* Ti atom occupying an W site in amorphous W₂C, unweighted average over sites: RPBE on r2SCAN geometries (remark: not checked against measurements; a learned potential made the glass; sites were chosen for an easy hop of the host's atom) binding energy with an adjacent tungsten vacancy, positive when binding is favorable -0.04 eV, vacancy exchange barrier with a neighboring W vacancy 0.54 eV, activation energy offset from tungsten self-diffusion by vacancy hopping (migration energy difference minus vacancy binding energy) -0.37 eV
* Ti on W's site in amorphous W36Si14N50, mean over sites: RPBE on r2SCAN geometries (remark: not checked against measurements; a learned potential made the glass; some hops don't start from their lowest state; sites were chosen for an easy hop of the host's atom) binding energy with an adjacent tungsten vacancy, positive when binding is favorable -0.03 eV, vacancy exchange barrier with a neighboring W vacancy 0.76 eV, activation energy offset from tungsten self-diffusion by vacancy hopping (migration energy difference minus vacancy binding energy) -0.49 eV
* Cu atom occupying an W site in amorphous W₂C, unweighted average over sites: RPBE on r2SCAN geometries (remark: not checked against measurements; a learned potential made the glass; only 2 sites gave a value; sites were chosen for an easy hop of the host's atom) binding energy with an adjacent tungsten vacancy, positive when binding is favorable -0.36 eV, activation energy offset from tungsten self-diffusion by vacancy hopping (migration energy difference minus vacancy binding energy) 0.01 eV
* Al atom occupying an W site in amorphous W₃₉Si₂₃N₃₈, unweighted average over sites: DFT (r2SCAN) (remark: not checked against measurements; a learned potential made the glass; some hops don't start from their lowest state; sites were chosen for an easy hop of the host's atom) binding energy with an adjacent tungsten vacancy, positive when binding is favorable 0.00 eV, vacancy exchange barrier with a neighboring W vacancy 0.45 eV, activation energy offset from tungsten self-diffusion by vacancy hopping (migration energy difference minus vacancy binding energy) -1.02 eV
* Ge atom occupying an W site in amorphous W₂N, unweighted average over sites: PBEsol on r2SCAN geometries (remark: not checked against measurements; a learned potential made the glass; sites were chosen for an easy hop of the host's atom) binding energy with an adjacent tungsten vacancy, positive when binding is favorable 0.27 eV
* Mg on W's site in amorphous W2C, mean over sites: RPBE on r2SCAN geometries (remark: not checked against measurements; a learned potential made the glass; only 2 sites gave a value; sites were chosen for an easy hop of the host's atom) binding energy with an adjacent tungsten vacancy, positive when binding is favorable -0.05 eV
* Y atom occupying an W site in amorphous WN, unweighted average over sites: RPBE on r2SCAN geometries (remark: not checked against measurements; a learned potential made the glass; sites were chosen for an easy hop of the host's atom) binding energy with an adjacent tungsten vacancy, positive when binding is favorable 0.21 eV
* Mo atom occupying an W site in amorphous W₆₄B₂₀N₁₆, unweighted average over sites: DFT (r2SCAN) (remark: not checked against measurements; a learned potential made the glass; sites were chosen for an easy hop of the host's atom) binding energy with an adjacent tungsten vacancy, positive when binding is favorable 0.03 eV, vacancy exchange barrier with a neighboring W vacancy 0.74 eV, activation energy offset from tungsten self-diffusion by vacancy hopping (migration energy difference minus vacancy binding energy) -0.17 eV
* Ru atom occupying an W site in amorphous Ni₅₅W₄₅, unweighted average over sites: DFT (r2SCAN) (remark: not checked against measurements; a learned potential made the glass; only 1 site gave a value; sites were chosen for an easy hop of the host's atom) binding energy with an adjacent tungsten vacancy, positive when binding is favorable 0.06 eV, vacancy exchange barrier with a neighboring W vacancy 0.80 eV
* Rh on W's site in amorphous W2N, mean over sites: DFT (r2SCAN) (remark: not checked against measurements; a learned potential made the glass; sites were chosen for an easy hop of the host's atom) binding energy with an adjacent tungsten vacancy, positive when binding is favorable 0.04 eV, vacancy exchange barrier with a neighboring W vacancy 1.53 eV, activation energy offset from tungsten self-diffusion by vacancy hopping (migration energy difference minus vacancy binding energy) -0.16 eV
* Au atom occupying an W site in amorphous W₄N, unweighted average over sites: DFT (r2SCAN) (remark: not checked against measurements; a learned potential made the glass; only 2 sites gave a value; sites were chosen for an easy hop of the host's atom) binding energy with an adjacent tungsten vacancy, positive when binding is favorable 0.46 eV, vacancy exchange barrier with a neighboring W vacancy 0.51 eV, activation energy offset from tungsten self-diffusion by vacancy hopping (migration energy difference minus vacancy binding energy) -0.89 eV
* Sb atom occupying an W site in amorphous W₂N, unweighted average over sites: RPBE on r2SCAN geometries (remark: not checked against measurements; a learned potential made the glass; sites were chosen for an easy hop of the host's atom) binding energy with an adjacent tungsten vacancy, positive when binding is favorable 0.71 eV